Compound & Space group & Case & Functional & Result \\
\hline
Zr$_4$S$_2$Se$_5$Te & P3m1 & ε$_{biax}$ = -1% in the (0001) plane & HSE06+D3(BJ) & theoretical band-gap energy 0.0 eV \\
ZnN & F-43m & on the lattice of CoN & HSE06 hybrid DFT & DOS within ~0.2 eV of E$_F$ 0.469 states/eV per atom; mean Fermi velocity ⟨v$_F$⟩ 7.368 10⁵ m/s \\
Sb3Se4 & P63/m & - & optB88-vdW & DOS within ~0.4 eV of E$_F$ 0.432 states/eV per atom \\
Zr6SiP2 & P-62m & - & SevenNet-0 (machine-learned potential) & ΔE$_f$ -0.9 eV/atom \\
Be$_2$Cd$_2$Se$_3$Te & C2 & - & PET-MAD-S 1.6+D3(BJ) (machine-learned potential) & cell volume per atom 23 Å³/atom \\
Fe$_2$Pt$_2$PdNi$_2$ & C2/m & +1% strain applied along the [001] axis & BEEF-vdW & magnetic moment per atom 1.2 μ_B/atom \\
ZrPtPb & F$\bar{4}$3m & - & r2SCAN meta-GGA & B$_0$ 134 GPa \\
Zr$_3$Pt$_2$NiGe$_3$ & P3m1 & ε$_{biax}$ = -0.5% in the (11$\bar{2}$0) plane & HSE06 hybrid DFT & cell volume per atom 18 Å³/atom \\
Au$_4$Cu$_3$In & I4/mmm & +0.8% strain applied along the [100] axis & DFT (PBEsol) & DOS within ~0.2 eV of E$_F$ 0.348 states/eV per atom; σ (uniaxial, tension positive) 0.521 GPa \\
WNi8 & I4/mmm & +2.4% uniaxial strain along [100], other dimensions held & DFT (PBEsol) & theoretical band-gap energy 0.0 eV \\
Ta$_6$NiAs$_2$ & P$\bar{6}$2m & - & SevenNet-l3i5 (machine-learned potential) & B$_0$ 198 GPa \\
NbS$_2$H & R3m & - & r2SCAN meta-GGA & average electron effective mass 0.72 m₀ \\